## H-terminated Si(001)-(2×1) except at the reaction site, reaction F* + H* → HF(g) (recombinative desorption) at neighbouring atoms of two dimers in one row (Ge-F and Ge-H), 2.36 nm² cell
transition-state theory on r2SCAN+rVV10 results
remark: this method missed its lab check on barriers; a state with two lone dangling bonds may have a lower, spin-polarized form; the products lie above the transition state
log10 of k in 1/s for the activated step at a temperature of 400 °C: -0.5
log10 of k in 1/s for the activated step at a temperature of 600 °C: 2.6
log10 of k in 1/s for the activated step at a temperature of 800 °C: 4.6
log10 of k in 1/s for the activated step at a temperature of 1000 °C: 6.0

## hydroxylated α-cristobalite SiO2(101) with 4.9 single silanols per nm², reaction OH* + aniline → NHPh* + H2O (surface group's replacement), 1.63 nm² cell
transition-state theory on ωB97M-V//r2SCAN+rVV10 results
remark: not checked against measurements
log10[k(300 °C)/s⁻¹], starting from the adsorbed state: -3.2
log10[k(400 °C)/s⁻¹], starting from the adsorbed state: -0.9

## β-Si3N4(0001), surface coverage 6.0 NH2 nm⁻² and 6.0 NH nm⁻², reaction N-SiH(NMe2)2* + NH3 → N-SiH(NH2)(NMe2)* + HNMe2 (co-reactant's ligand exchange; following N-H* + SiH(NMe2)3 → N-SiH(NMe2)2* + HNMe2; the grafted Si is bonded to one NH of the surface), 1.50 nm² cell
transition-state theory on HSE06-D3(BJ)//r2SCAN+rVV10 results
remark: r2SCAN+rVV10 missed its lab check on barriers
log10[k(300 °C)/s⁻¹], starting from the adsorbed state: -2.7
log10[k(400 °C)/s⁻¹], starting from the adsorbed state: -0.6

## otherwise H-passivated Si(110) surface, reaction GeH3Cl(g) → GeH3* + Cl* (dissociative adsorption) at two bonded surface atoms (bare Si and bare Si), 1.25 nm² cell
transition-state theory on HSE06-D3(BJ)//r2SCAN+rVV10 results
remark: r2SCAN+rVV10 missed its lab check on barriers
log10[k(1000 °C)/s⁻¹], starting from the adsorbed state: 12.0

## Ge(100)-(2×1), with one Br on each dimer atom, etch step (*Ge)2(*GeBr)GeBr → the surface without it + GeBr2(g) (GeBr2 leaving, with its neighbour's Br), 1.28 nm² cell
transition-state theory on rev-vdW-DF2//r2SCAN+rVV10 results
remark: r2SCAN+rVV10 missed its lab check on barriers; for the first to leave a perfect terrace; the products lie above the transition state
log10 of the rate constant of the barrier-crossing step at 25 °C, with k in s⁻¹: -19.3
log10 of the rate constant of the barrier-crossing step at 250 °C, with k in s⁻¹: -4.6
log10 of the rate constant of the barrier-crossing step at 600 °C, with k in s⁻¹: 3.3

## hydroxylated monoclinic-phase HfO2 (001), bridging OH site density 7.6 per nm², reaction O-H* + TaCl5 → O-TaCl4* + HCl (first ligand exchange), 1.06 nm² cell
transition-state theory on ωB97M-V//r2SCAN+rVV10 results
remark: r2SCAN+rVV10 missed its lab check on barriers; a lower path may exist
log10[k(100 °C)/s⁻¹], starting from the adsorbed state: 3.0
log10[k(200 °C)/s⁻¹], starting from the adsorbed state: 5.0
log10[k(300 °C)/s⁻¹], starting from the adsorbed state: 6.4
log10[k(400 °C)/s⁻¹], starting from the adsorbed state: 7.3

## clean Si(001)-2×1, strained by +1.5% in its plane, reaction P (second layer) + Si (top layer) → P (top layer) + Si (second layer) (direct exchange between the top two layers; the two bonded atoms swap places directly, with no adatom or vacancy to help), 2.44 nm² cell
transition-state theory on HSE06-D3(BJ)//r2SCAN+rVV10 results
remark: not checked against measurements; a bare dimer is flat rather than buckled in some state; a higher saddle may lie on the way; its electronic state is in doubt; on this stretched face a flat dimer may be lower
log10 of k in 1/s for the activated step at a temperature of 400 °C: 1.3
log10 of k in 1/s for the activated step at a temperature of 600 °C: 4.0
log10 of k in 1/s for the activated step at a temperature of 800 °C: 5.7
log10 of k in 1/s for the activated step at a temperature of 1000 °C: 6.9

## H-covered 4H-SiC(000-1) with bilayer steps, apart from the reacting sites, reaction CH3* + H* → CH4(g) (recombinative desorption) at an atom of a step's edge and a top atom bonded to it (Si-CH3 and C-H), 2.62 nm² cell
transition-state theory on ωB97M-V//r2SCAN+rVV10 results
remark: r2SCAN+rVV10 missed its lab check on barriers
log10 of k in 1/s for the activated step at a temperature of 1100 °C: 0.7
log10 of k in 1/s for the activated step at a temperature of 1350 °C: 2.7
log10 of k in 1/s for the activated step at a temperature of 1600 °C: 4.2

## clean GaN(000-1) 2x2, Ga adatom model, reaction AlCl3(g) → AlCl2* + Cl* (dissociative adsorption; AlCl2 goes to the N rest atom and Cl to the Ga adatom) at an adatom and the nearest rest atom (bare Ga and bare N), 1.05 nm² cell
transition-state theory on HSE06-D3(BJ)//r2SCAN+rVV10 results
remark: r2SCAN+rVV10 missed its lab check on barriers
log10[k(700 °C)/s⁻¹], starting from the adsorbed state: 10.2
log10[k(900 °C)/s⁻¹], starting from the adsorbed state: 10.7
log10[k(1100 °C)/s⁻¹], starting from the adsorbed state: 11.1

## clean Si0.75Ge0.25(001)-(2×1), coherently strained to the Si lattice constant (−1.0%), reaction Si2H6(g) → Si2H5* + H* (dissociative adsorption; Si2H5 goes to the Ge atom and H to the Si atom) at the two atoms of one dimer (bare Si and bare Ge), 2.36 nm² cell
transition-state theory on r2SCAN+rVV10 results
remark: this method missed its lab check on barriers; one random arrangement of the alloy
log10[k(800 °C)/s⁻¹], starting from the adsorbed state: 10.4
log10[k(1000 °C)/s⁻¹], starting from the adsorbed state: 10.6

## otherwise clean Ge0.875Sn0.125(001)-2×1, strained to the lattice of Ge (−1.9%), reaction Cl* + H* → HCl(g) (recombinative desorption) at the two atoms of one dimer (Ge-Cl and Ge-H), 2.56 nm² cell
transition-state theory on rev-vdW-DF2//r2SCAN+rVV10 results
remark: r2SCAN+rVV10 missed its lab check on barriers; one random arrangement of the alloy; the products lie above the transition state
log10 of k in 1/s for the activated step at a temperature of 300 °C: 1.6
log10 of k in 1/s for the activated step at a temperature of 400 °C: 3.3
log10 of k in 1/s for the activated step at a temperature of 500 °C: 4.6